Computed values

1. CoLaScO4 [I4mm]: CHGNet 0.3.0 (machine-learned potential) softest optical mode frequency at q = 0 (negative if unstable) -217.2 cm⁻¹
2. In3GaSb2Bi2 [Cm]: PET-OMat-S (machine-learned potential) softest optical mode frequency at q = 0 (negative if unstable) 16.47 cm⁻¹
3. IrCo3GeSi3 [R3], at 2.5 GPa: SevenNet-l3i5 (machine-learned potential) softest optical mode frequency at q = 0 (negative if unstable) 94.13 cm⁻¹
4. Hf2CoRu3Si4 [C222]: MACE-MPA-0 (machine-learned potential) softest optical mode frequency at q = 0 (negative if unstable) -32.54 cm⁻¹
5. Co3PtPdNi [Pmm2]: EAM (force field) softest optical mode frequency at q = 0 (negative if unstable) 65.78 cm⁻¹
6. HfPtSi [Pnma]: DFT (PBE) softest optical mode frequency at q = 0 (negative if unstable) 71.68 cm⁻¹
7. Au2NiAg [F-43m], lattice parameters set to Cu2NiAg values: PET-OMat-S (machine-learned potential) softest optical mode frequency at q = 0 (negative if unstable) 190.6 cm⁻¹
8. KMgScN2 [P-4m2], +2.4% uniaxial strain along [001]: PET-OMAD-S+D3(BJ) (machine-learned potential) softest optical mode frequency at q = 0 (negative if unstable) 47.78 cm⁻¹
9. galena (PbS) [Fm-3m], +3.6% shear strain between [001] and [110]: PET-MAD-S 1.6 (machine-learned potential) softest optical mode frequency at q = 0 (negative if unstable) 62.66 cm⁻¹
10. Na3Cl2I [P-3m1]: PET-MAD-S 1.6 (machine-learned potential) softest optical mode frequency at q = 0 (negative if unstable) 65.42 cm⁻¹
11. HfAlB4 [Pmmm]: PET-OMat-S (machine-learned potential) softest optical mode frequency at q = 0 (negative if unstable) 134.2 cm⁻¹
12. ZrO2 [Pca21], [001] axis strained uniaxially by +1.6%: DFT (PBE) softest optical mode frequency at q = 0 (negative if unstable) 114.7 cm⁻¹, relative permittivity ε_r (electronic contribution, averaged over directions) 5.458, static refractive index n(0) averaged over directions 2.336; vs observed: unstrained ZrO2 (phase not stated): electronic permittivity = 4.84, refractive index = 2.2 (mean index)
13. Fe2IrNi5 [I4/mmm]: SevenNet-0 (machine-learned potential) softest optical mode frequency at q = 0 (negative if unstable) 65.77 cm⁻¹
14. ScInN2 [C2/m], ε_biax = -2.25% in the (001) plane: PET-MAD-S 1.6 (machine-learned potential) softest optical mode frequency at q = 0 (negative if unstable) 143.8 cm⁻¹
15. CoPtB2 [Amm2]: SevenNet-l3i5 (machine-learned potential) softest optical mode frequency at q = 0 (negative if unstable) -167.5 cm⁻¹
16. CaPbTi2O6 [Imm2]: SevenNet-0 (machine-learned potential) softest optical mode frequency at q = 0 (negative if unstable) -93.88 cm⁻¹
17. Li3N [P6/mmm]: DFT (PBE) softest optical mode frequency at q = 0 (negative if unstable) -67.77 cm⁻¹
18. InAu2Sb [P-6m2]: SevenNet-0 (machine-learned potential) softest optical mode frequency at q = 0 (negative if unstable) 37.24 cm⁻¹
19. Zn5S4Se [R3m]: MACE-MPA-0 (machine-learned potential) softest optical mode frequency at q = 0 (negative if unstable) 43.28 cm⁻¹
20. AlAgCu2 [P2/m]: PET-OMat-S (machine-learned potential) softest optical mode frequency at q = 0 (negative if unstable) 39.93 cm⁻¹
21. BaHgS2 [R-3m]: DFT (PBEsol) softest optical mode frequency at q = 0 (negative if unstable) 59.39 cm⁻¹
22. Ca2ZrTiO6 [I4/m]: DFT (PBEsol) softest optical mode frequency at q = 0 (negative if unstable) -141.6 cm⁻¹, relative permittivity ε_r (electronic contribution, averaged over directions) 5.410, static refractive index n(0) averaged over directions 2.326, double refraction (n_e − n_o) 0.026
23. CuAu-I-type Ga2AsSb, ε_biax = -1.2% in the (001) plane: MACE-MPA-0 (machine-learned potential) softest optical mode frequency at q = 0 (negative if unstable) 63.20 cm⁻¹
24. NiAl7 [I4/mmm], ε_biax = +1.2% in the (001) plane: DFT (PBEsol) softest optical mode frequency at q = 0 (negative if unstable) 68.59 cm⁻¹